## nitrogen as an impurity at the Σ = 11 (113) symmetrical tilt boundary about [1$\bar{1}$0] in b.c.c. molybdenum, 1.01 solute atoms per nm²
r²SCAN results
remark: this method missed its lab check
segregation energy from its most stable site in bulk Mo (negative if bound) (most stable site): -2.53 eV